DFT results

[DFT (PBEsol)] PtNiCu2 (I-4m2), Co_Cu center (site 1 of 2), 6.25% Co: lattice parameter a = 3.666 angstrom, cell length c = 7.188 angstrom, average distance from the impurity site to the 12 nearest atoms = 2.563 angstrom, relative change in mean atomic volume = -0.159 %
[r2SCAN meta-GGA] RuCuSn4 (Fmmm): lattice parameter a = 9.351 angstrom, b-axis lattice constant = 9.353 angstrom, cell length c = 11.06 angstrom